Calculated properties

clausthalite (PbSe), +4.5% [001] uniaxial strain, lateral dimensions fixed by GW (G0W0 from PBEsol) => computed Eg 0.68 eV [expt.: unstrained PbSe (rocksalt, Fm-3m): band gap 0.26 eV (direct)]